{"formula": "Hf2ZrIn3", "sg": "Cmmm", "case": "(010) surface, 6.6 Å film", "xc": "WC", "DOS near EF (about ±0.2 eV) [states/eV per atom]": 1.084}
{"formula": "intermetallic Mn3Ni(0001)", "sg": "P6_3/mmc, hexagonal", "case": "3.9 Å thick film", "xc": "r²SCAN", "DOS near EF (about ±0.2 eV) [states/eV per atom]": 1.475}
{"formula": "ordered PtSe1.8Te0.2", "sg": "P1, triclinic", "case": "Bi replacing Pt (site 5 of 5), substituted fraction x = 1/10", "xc": "PET-OMat-S (machine-learned potential)", "remark": "doubtful: it includes the strain energy of another functional's geometry", "substitutional energy [eV]": 1.5}
{"formula": "ordered NaNbSe1.5S0.5", "sg": "P3m1, trigonal", "xc": "mTASK", "CBM effective mass [mₑ]": 0.48}
{"formula": "In6AlP6As", "sg": "R3m", "case": "neutral Li interstitial, 42-atom cell, from the pure elements", "xc": "PBEsol", "remark": "doubtful: it relaxed to a cell whose proportions differ from the given one's by over 8%", "defect formation energy [eV]": 0.0}
{"formula": "ScTiCu4GaAl", "sg": "P4/mmm, tetragonal", "case": "neutral Ga-on-Al antisite defect, supercell of 32 atoms", "xc": "r²SCAN", "average outward movement of the atoms coordinating the defect site [Å]": 0.015, "maximum displacement of a host atom from its unrelaxed position [Å]": 0.015}
{"formula": "Hf4ZrS8Te2", "case": "sheet", "xc": "HSE06", "EA [eV]": 4.8}
{"formula": "Sb4As2S3Se6", "sg": "P-1, triclinic", "xc": "r²SCAN+D3(BJ)", "E_onset (α = 10 μm⁻¹) [eV]": 1.298, "589 nm reflectivity [%]": 53.22, "index of refraction at 589 nm": 4.929, "extinction coefficient at 589 nm": 2.645, "index of refraction at 193 nm": 1.028, "extinction coefficient at 193 nm": 1.667}
{"formula": "intermetallic Hf2Ni4ZnAl(10-10)", "sg": "P-3m1, trigonal", "case": "7.0 Å thick film", "xc": "HSE06", "computed band gap [eV]": 0.0}
{"formula": "potassium hexafluoroiridate(V)", "sg": "R-3m, rhombohedral", "xc": "LDA", "magnetic moment per atom [μB per atom]": 0.2}
{"formula": "sodium barium ruthenium oxide (NaBa2RuO6)", "case": "(110) slab, roughly 12 angstroms thick", "xc": "PBEsol", "work function Φ [eV]": 4.4}
{"formula": "ordered Hf0.625Zr0.375N", "sg": "P2/m, monoclinic", "xc": "LAK", "DOS near EF (about ±0.4 eV) [states/eV per atom]": 0.280}
{"formula": "SnSi3CGe3", "sg": "R3m, rhombohedral", "case": "Ga replacing Sn, substituted fraction x = 1/4", "xc": "HSE06", "remark": "doubtful: it includes the strain energy of another functional's geometry", "substitutional energy [eV]": 0.2}
{"formula": "intermetallic Mg2YIn3(100)", "sg": "Cmmm, orthorhombic", "case": "4.5 Å thick film", "xc": "HSE06", "remark": "doubtful: it includes the strain energy of another functional's geometry", "surface energy per unit area [J/m²]": 0.8}
{"formula": "ordered Sn0.25Ge0.75", "sg": "R3m, rhombohedral", "case": "neutral Ge-site vacancy (site 4 of 6), supercell of 32 atoms", "xc": "r²SCAN+rVV10", "DOS near EF (about ±0.4 eV) [states/eV per atom]": 0.177}
{"formula": "intermetallic Cu2Ag7", "sg": "P-31m, trigonal", "xc": "r²SCAN+D4", "DOS near EF (about ±0.4 eV) [states/eV per atom]": 0.246}